{"formula": "thermal ALD of Ni on Ni(111) from NiCp(NO), then O3", "case": "doses: 10 Pa for 2 s then 100 Pa for 10 s, with 5 s purges", "xc": "a mean-field microkinetic model on RPBE//rev-vdW-DF2 (worse than guessing on published processes)", "remark": "this model missed its lab check; the growth of metal is probably false, as such processes give oxides; the model has no sink for the precursor's carbon, so any that stays limits growth; no sign that the precursor is stable; saturation is unsure, as dense layers rebuild the surface", "highest temperature of the ALD window (scanned from 50 to 400 °C) [°C]": 400}
{"formula": "thermal ALD, Cu(hfac)2 → H2O2, Cu on Cu(111)", "case": "doses: 10 Pa for 2 s then 100 Pa for 10 s, with 5 s purges, hfac: hexafluoroacetylacetonate", "xc": "a mean-field microkinetic model on r²SCAN+rVV10//rev-vdW-DF2 (worse than guessing on published processes)", "remark": "this model missed its lab check; the precursor already loosens a ligand as it lands; the model has no sink for the precursor's carbon, so any that stays limits growth; no sign that the precursor is stable; saturation is unsure, as dense layers rebuild the surface", "highest temperature of the ALD window (scanned from 50 to 400 °C) [°C]": 400}
{"formula": "Ir growth on Ir(211) by thermal ALD with sequential exposures to Ir(hexafluoroacetylacetonate)(CO)2 and H2O", "case": "doses: 10 Pa for 2 s then 100 Pa for 10 s, with 5 s purges, hfac: hexafluoroacetylacetonate", "xc": "a mean-field microkinetic model on rev-vdW-DF2 (worse than guessing on published processes)", "remark": "this model missed its lab check; every site acts as a step edge in the model; the precursor already loosens a ligand as it lands; the model has no sink for the precursor's carbon, so any that stays limits growth; no sign that the precursor is stable; the precursor may go on decomposing, so the real window may end far lower; the film may be impure", "highest temperature of the ALD window (scanned from 50 to 400 °C) [°C]": 400}
{"formula": "thermal ALD of Ru on Ru(10-11) from RuCp2, then O3, then H2", "case": "doses: 10 Pa for 2 s then 100 Pa for 10 s then 100 Pa for 10 s, with 5 s purges", "xc": "a mean-field microkinetic model on optB88-vdW//rev-vdW-DF2 (worse than guessing on published processes)", "remark": "this model missed its lab check; the model has no sink for the precursor's carbon, so any that stays limits growth; no sign that the precursor is stable; the window has gaps", "highest temperature of the ALD window (scanned from 50 to 400 °C) [°C]": 400}